First-principles data

harmonic transition-state theory on optB88-vdW//rev-vdW-DF2 run on chlorine-assisted abstraction BH3* + Cl* → BH2* + HCl* on Rh(211) precovered with 5.6 Cl per nm², supercell area of 1.07 nm² (remark: the same calculation in rev-vdW-DF2 missed its lab check on clean surfaces' barriers; the layer rearranges into a higher form than its reference, and a lower one may exist) finished: log10 of the forward rate constant in s⁻¹ at 200 °C, per site at unit coverages = 7.9, log10 of the forward rate constant in s⁻¹ at 300 °C, per site at unit coverages = 8.9, log10 of the forward rate constant in s⁻¹ at 400 °C, per site at unit coverages = 9.6, log10 of the backward rate constant in site⁻¹ s⁻¹ at 300 °C and unit coverages = 9.2
harmonic transition-state theory on optB88-vdW//rev-vdW-DF2 run on *SiH3SiHSiH3 decomposition to *SiH3SiH + *SiH3 over the Ni/Si-terminated (010) facet of NiSi (lattice constants b < a < c) (remark: the same calculation in rev-vdW-DF2 missed its lab check on barriers; the surface itself rearranges; an adsorbate has partly split) finished: log10 of the forward rate constant in s⁻¹ at 200 °C = 11.1, log10 of the forward rate constant in s⁻¹ at 300 °C = 11.5, log10 of the forward rate constant in s⁻¹ at 400 °C = 11.7
harmonic transition-state theory on r2SCAN+rVV10//rev-vdW-DF2 run on the reaction CCHCHCHC* → CHCHC* + CHC* on Al/Cu-terminated θ-CuAl2(101) (remark: the same calculation in rev-vdW-DF2 missed its lab check on barriers; the barrier may be too low, as DFT didn't follow the whole path) finished: log10 of the forward rate constant in s⁻¹ at 200 °C = 0.5, log10 of the forward rate constant in s⁻¹ at 300 °C = 2.8, log10 of the forward rate constant in s⁻¹ at 400 °C = 4.5, log10 of the backward rate constant in site⁻¹ s⁻¹ at 300 °C and unit coverages = 6.0
harmonic transition-state theory on rev-vdW-DF2 run on surface step MoO2Cl2* + Si* → MoO2Cl* + SiCl* on the Si-terminated Mo3Si(110) surface carrying 8.9 preadsorbed Si per nm², supercell area of 1.35 nm² (remark: this method missed its lab check on clean surfaces' barriers; an adsorbed state may be short-lived; the surface itself rearranges; the layer rearranges into a higher form than its reference, and a lower one may exist; a lower path, on which other bonds change too, may exist; may be too fast, as any rise to the separated fragments isn't counted; further bonds break past the saddle) finished: log10 of the forward rate constant in s⁻¹ at 200 °C, per site at unit coverages = 4.2, log10 of the forward rate constant in s⁻¹ at 300 °C, per site at unit coverages = 5.7, log10 of the forward rate constant in s⁻¹ at 400 °C, per site at unit coverages = 6.7
harmonic transition-state theory on r2SCAN+rVV10//rev-vdW-DF2 run on reaction Ru(hfac)2(CO)2* → Ru(hfac)2(CO)* + CO* on Ru(0001) precovered with 12.6 Si per nm², 1.59 nm² cell, hfac: hexafluoroacetylacetonate (remark: the same calculation in rev-vdW-DF2 missed its lab check on clean surfaces' barriers; an adsorbed state may be short-lived; the layer has a lower arrangement that the search missed; the surface itself rearranges; the search may have missed a lower arrangement of the layer; may be too fast, as any rise to the separated fragments isn't counted) finished: log10 of the forward rate constant in s⁻¹ at 200 °C = 1.3, log10 of the forward rate constant in s⁻¹ at 300 °C = 3.3, log10 of the forward rate constant in s⁻¹ at 400 °C = 4.7
harmonic transition-state theory on optB88-vdW//rev-vdW-DF2 run on the reaction CH3CH2CHC* → CH3CHCHC* + H* on Ir(100) (remark: the same calculation in rev-vdW-DF2 missed its lab check on barriers) finished: log10 of the forward rate constant in s⁻¹ at 200 °C = 6.7, log10 of the forward rate constant in s⁻¹ at 300 °C = 7.7, log10 of the forward rate constant in s⁻¹ at 400 °C = 8.4, log10 of the backward rate constant in site⁻¹ s⁻¹ at 300 °C and unit coverages = 4.4
harmonic transition-state theory on rev-vdW-DF2 run on dissociation of SiH2I2* into SiHI2* and H* on the Si-terminated NiSi2(111) surface precovered with 15.6 Si atoms/nm², supercell area of 1.15 nm² (remark: this method missed its lab check on clean surfaces' barriers; a lower path, on which other bonds change too, may exist; only an estimate, as no saddle converged) finished: log10 of the forward rate constant in s⁻¹ at 200 °C = 6.8, log10 of the forward rate constant in s⁻¹ at 300 °C = 7.7, log10 of the forward rate constant in s⁻¹ at 400 °C = 8.3, common logarithm of the reaction probability per molecule striking the surface from the gas at 300 °C = -5.1
harmonic transition-state theory on optB88-vdW//rev-vdW-DF2 run on reaction AlI3* → AlI2* + I* on Al/Ni-terminated NiAl(110) precovered with 3.7 (Cp) per nm², supercell area of 1.64 nm² (remark: the same calculation in rev-vdW-DF2 missed its lab check on clean surfaces' barriers; an adsorbed state may be short-lived; it may split as it lands; the barrier may be too high, as the path starts above the reactants' lowest state; the saddle has no imaginary mode on a rigid slab; may be too fast, as any rise to the separated fragments isn't counted) finished: log10 of the forward rate constant in s⁻¹ at 200 °C = -4.8, log10 of the forward rate constant in s⁻¹ at 300 °C = -1.8, log10 of the forward rate constant in s⁻¹ at 400 °C = 0.3
harmonic transition-state theory on r2SCAN+rVV10//rev-vdW-DF2 run on the reaction SiCl3OC(CH3)(CHC(CH3)(O))* → acac* + SiCl3* on Co/Si-terminated CoSi2(110), acac: acetylacetonate (remark: the same calculation in rev-vdW-DF2 missed its lab check on barriers; a lower, chelated state may have been missed; only an estimate, as no saddle converged) finished: log10 of the forward rate constant in s⁻¹ at 200 °C = 6.7, log10 of the forward rate constant in s⁻¹ at 300 °C = 7.7, log10 of the forward rate constant in s⁻¹ at 400 °C = 8.4
harmonic transition-state theory on optB88-vdW//rev-vdW-DF2 run on the reaction CHCHCHCHCHCH* + O* → CHCHCHCHCCH* + OH* on W(110) (remark: the same calculation in rev-vdW-DF2 missed its lab check on barriers) finished: log10 of the forward rate constant in s⁻¹ at 200 °C, per site at unit coverages = -3.7, log10 of the forward rate constant in s⁻¹ at 300 °C, per site at unit coverages = -0.8, log10 of the forward rate constant in s⁻¹ at 400 °C, per site at unit coverages = 1.3, log10 of the backward rate constant in site⁻¹ s⁻¹ at 300 °C and unit coverages = 2.5
harmonic transition-state theory on optB88-vdW//rev-vdW-DF2 run on reaction ScBr* + H* → Sc* + HBr* on Sc/Si-terminated ScSi(010) (axes c < a < b) (remark: the same calculation in rev-vdW-DF2 missed its lab check on barriers; the path's real top is probably higher; a lower minimum lies just before the saddle; only an estimate, as no saddle converged) finished: log10 of the forward rate constant in s⁻¹ at 200 °C, per site at unit coverages = -20.2, log10 of the forward rate constant in s⁻¹ at 300 °C, per site at unit coverages = -14.1, log10 of the forward rate constant in s⁻¹ at 400 °C, per site at unit coverages = -9.9
harmonic transition-state theory on RPBE//rev-vdW-DF2 run on MoO2Br2* + SiH3* -> MoO2Br* + SiH3Br* on Si-terminated Mo5Si3 (110) (remark: a much lower path may exist; further bonds break past the saddle) finished: log10 of the forward rate constant in s⁻¹ at 200 °C, per site at unit coverages = -4.6, log10 of the forward rate constant in s⁻¹ at 300 °C, per site at unit coverages = -1.4, log10 of the forward rate constant in s⁻¹ at 400 °C, per site at unit coverages = 0.9, log10 of the backward rate constant in site⁻¹ s⁻¹ at 300 °C and unit coverages = -1.7
harmonic transition-state theory on RPBE//rev-vdW-DF2 run on the reaction HCOOH* → HCO* + OH* on Mo(321) precovered with 3.0 (CH3)3CN per nm², 1.67 nm² cell (remark: the layer rearranges into a lower form than its reference; the layer has a lower arrangement that the search missed; counts from the reactant's rearranged layer; the top may be too high, as its layer is in a higher form than the reactant's; the search may have missed a lower arrangement of the layer) finished: log10 of the forward rate constant in s⁻¹ at 200 °C = 9.7, log10 of the forward rate constant in s⁻¹ at 300 °C = 10.3, log10 of the forward rate constant in s⁻¹ at 400 °C = 10.8
harmonic transition-state theory on r2SCAN+rVV10//rev-vdW-DF2 run on reaction ZrHCp2Cl* → ZrCp2Cl* + H* on Al-terminated D023-ZrAl3(110) (remark: the same calculation in rev-vdW-DF2 missed its lab check on barriers; an earlier saddle may be higher) finished: log10 of the forward rate constant in s⁻¹ at 200 °C = 5.3, log10 of the forward rate constant in s⁻¹ at 300 °C = 6.5, log10 of the forward rate constant in s⁻¹ at 400 °C = 7.4, log10 of the backward rate constant in site⁻¹ s⁻¹ at 300 °C and unit coverages = 8.0
harmonic transition-state theory on RPBE//rev-vdW-DF2 run on AlCl3(a) → AlCl2(a) + Cl(a) on Al-terminated Al3Ti(110) predosed to a coverage of 8.6 Br atoms/nm², supercell area of 1.4 nm² (remark: the surface itself rearranges; the layer has a lower arrangement that the search missed; the layer rearranges into a higher form than its reference, and a lower one may exist; may include a further rebuilding of the surface; only an estimate, as no saddle converged; may be too fast, as any rise to the separated fragments isn't counted) finished: log10 of the forward rate constant in s⁻¹ at 200 °C = -4.1, log10 of the forward rate constant in s⁻¹ at 300 °C = -1.3, log10 of the forward rate constant in s⁻¹ at 400 °C = 0.6
harmonic transition-state theory on rev-vdW-DF2 run on the reaction Si3H8* → SiH3SiH2SiH2* + H* on Si-terminated tetragonal MoSi2(112) precovered with 6.5 Br per nm², 1.24 nm² cell (remark: this method missed its lab check on clean surfaces' barriers; the surface itself rearranges; the layer has a lower arrangement that the search missed; the layer rearranges into a higher form than its reference, and a lower one may exist) finished: log10 of the forward rate constant in s⁻¹ at 200 °C = 0.4, log10 of the forward rate constant in s⁻¹ at 300 °C = 2.3, log10 of the forward rate constant in s⁻¹ at 400 °C = 3.7